First-principles data

[r2SCAN] CePtAl in Pnma: Ce 5d projected DOS at the Fermi level (states/eV per Ce atom) = 0.54, Ce 4f projected DOS at the Fermi level (states/eV per Ce atom) = 1.62, Pt 5d projected DOS at the Fermi level (states/eV per Pt atom) = 0.11, Al 3p projected DOS at the Fermi level (states/eV per Al atom) = 0.34
[r2SCAN] Y5Rh4Au in P4/mmm: Y 4d projected DOS at the Fermi level (states/eV per Y atom) = 0.40, Rh 4d projected DOS at the Fermi level (states/eV per Rh atom) = 0.36, Au 5d projected DOS at the Fermi level (states/eV per Au atom) = 0.087